Simulation summary

Ag5AuPt9 (Cm) by EAM (force field) -> mean atomic volume 15.4 Å³/atom
RbAuTe (P63/mmc) by rSCAN -> calculated HOMO-LUMO gap 0.000 eV
Ti3Se4 (P63/m), Nb substituting for Ti, 1 in 12 by r2SCAN (remark: doubtful: the average over energy may be far from the value at the Fermi level itself, and can even change the other way) -> density of states within about 0.4 eV of the Fermi energy 0.585 states/eV per atom
FeCo3 (R-3m), (11-20) surface, 7.4 Å film by PBEsol -> largest atomic spin magnetic moment 2.923 Bohr magnetons